Computed values

Formula & Space group & System & Functional & Remark & Result \\
\hline
In4Au3La & P4/mmm, #123 & neutral V_In, 32-atom cell, from the pure elements & PET-OMat-S (machine-learned potential) & - & ΔE_f 0.80 eV \\
MgSiO3 post-perovskite & - & (110)-oriented surface, 10.3 Å film & GGA-PBEsol & - & electron affinity (EA) 2.74 eV \\
TiNb2Ta4C7 & Cm, #8 & neutral Ta_Nb (site 2 of 2), 42-atom cell & optB88-vdW & doubtful & DOS near E_F (about ±0.4 eV) 0.343 states/eV per atom \\
ordered In0.75Ga0.25Se & P-6m2, #187 & P_Se (site 1 of 4), 1 in 24 & DFT-LDA & doubtful: it includes the strain energy of another functional's geometry & substitutional energy 1.27 eV \\
Heusler InCu2Y & Fm-3m, #225 & (110)-oriented surface, 4.6 Å film & r2SCAN+SOC & doubtful: it includes the strain energy of another functional's geometry & surface formation energy 1.25 J m-2 \\
TlMoOI4 & P1, #1 & neutral I_Tl, 28-atom cell & DFT-LDA & not the ground state; doubtful: the moment doesn't fit the electron count, so bands are partly filled on this k-mesh & total magnetic moment per cell 1.77 μ_B; maximum spin magnetic moment on a single atom 0.586 μ_B \\
CuPt4Ca2Ge3 & P-4m2, #115 & neutral V_Pt (site 2 of 3), 30-atom cell, from the pure elements & optB88-vdW & doubtful: it includes the strain energy of another functional's geometry & ΔE_f 0.58 eV \\
Sn3ZnMg4 & P4/mmm, #123 & (110)-oriented surface, 4.5 Å film & HISS & - & computed energy gap 0.00 eV \\
Ga2NP & R3m, #160 & - & HSE & - & computed highest occupied to lowest unoccupied eigenvalue gap 0.000 eV \\
BiAg3Te4 & C2/m, #12 & neutral Bi_Ag (site 2 of 2), 24-atom cell & GGA-PBEsol & - & DOS near E_F (about ±0.4 eV) 0.399 states/eV per atom \\
NbZrSb & Fmmm, #69 & - & r²SCAN & - & DOS near E_F (about ±0.4 eV) 0.505 states/eV per atom; isotropic shear modulus μ (Hill approximation) 43.23 GPa; Young's modulus (Voigt–Reuss–Hill average) 117.1 GPa; Hill-averaged Poisson ratio 0.354; v_L (polycrystal) 4.895 km/s; shear sound speed (polycrystalline) 2.327 km/s \\
BiGaPt2Zr2 & I-42d, #122 & - & GGA-PBEsol & - & second-order elastic constant C13 105.9 GPa; second-order elastic constant C33 201.7 GPa; second-order elastic constant C44 65.50 GPa; Hill-averaged Poisson ratio 0.317; v_L (polycrystal) 4.372 km/s; shear sound speed (polycrystalline) 2.264 km/s \\
TaP & I4_1md, #109 & N_P, 1 in 18 & MS1 & - & computed highest occupied to lowest unoccupied eigenvalue gap 0.000 eV \\
ZrSi2 & C2/c & W substituting for Zr, 1 in 10 & GGA-PBEsol & - & DOS near E_F (about ±0.4 eV) 0.337 states/eV per atom \\
V2Ni3 & Cmcm & - & GGA-PBEsol & - & computed energy gap 0.00 eV \\
Cd4KRbCs2P4 & C2/m, #12 & - & HSE & - & enthalpy of formation -0.37 eV per atom \\
perovskite HfSrS3 & - & (100)-oriented surface, 3.5 Å film & r²SCAN & - & electron affinity (EA) 4.44 eV \\
ZnGeO3 & Pnma & P substituting for Zn, 12.5% P & MS0 & - & computed largest eigenvalue gap in the neighborhood of the Fermi level 1.030 eV; computed highest occupied to lowest unoccupied eigenvalue gap 0.000 eV \\
ordered W0.5Mo0.5S2 & Cm, #8 & Bi_Mo (site 1 of 2), 1 in 6 & r2SCAN+D3(BJ) & doubtful & total magnetic moment per cell 0.319 μ_B; maximum spin magnetic moment on a single atom 0.109 μ_B \\
ZrTiPd14 & P4/mmm & neutral Pd vacancy (site 4 of 5), 32-atom cell & GGA-PBEsol & - & DOS near E_F (about ±0.4 eV) 0.944 states/eV per atom \\
Al3Ir & P6_3/mmc, #194 & - & HSE & - & DOS near E_F (about ±0.4 eV) 0.173 states/eV per atom \\
ordered W1.5Mo1.5Pt & P4mm, #99 & - & GGA-PBEsol & - & DOS near E_F (about ±0.4 eV) 0.805 states/eV per atom \\
Pd5V3 & Cmmm, #65 & neutral Pd_V (next to 8 Pd and 4 V), 32-atom cell & r²SCAN & - & spin polarisation in the vicinity of the Fermi level 39.52 %; maximum spin magnetic moment on a single atom 1.746 μ_B \\
HgCaI2 & R-3m, #166 & (11-20)-oriented surface, 19.7 Å film & N12 & - & valence band maximum below the vacuum level 5.50 eV \\
YHSe2 & P21/m & - & rVV10 & without LO-TO splitting & highest Γ-point phonon frequency 2239 1/cm \\
Al3Zn4 & P6_3/m, #176 & (0001)-oriented surface, 6.9 Å film & GGA-PBEsol & - & DOS near E_F (about ±0.2 eV) 0.439 states/eV per atom \\
Y2Ge & P31m & neutral Ge vacancy (site 2 of 2), 27-atom cell & HSE & - & DOS near E_F (about ±0.4 eV) 0.912 states/eV per atom \\
Al3InSc2N6 & P-3m1, #164 & neutral In_Sc, 48-atom cell, from the pure elements & GGA-PBEsol & - & ΔE_f 4.88 eV \\
W6Ta5Ti & Immm, #71 & - & vdW-DF3-opt2 & - & DOS near E_F (about ±0.4 eV) 0.897 states/eV per atom \\
MnCs3I5 & I4/mcm, #140 & neutral V_Cs (11-fold site), 36-atom cell & r²SCAN & - & mean outward NN displacement Δr around the defect 0.027 Å; max. displacement of host atoms 0.276 Å \\
PdRu3Sc4 & P4/mmm, #123 & Cu_Pd, 1 in 4 & HSE & - & substitutional energy 1.47 eV \\
Sc8Se3S4 & C2/m, #12 & P_S (site 3 of 3), 1 in 8 & DFT-LDA & doubtful: it includes the strain energy of another functional's geometry & substitutional energy 0.86 eV \\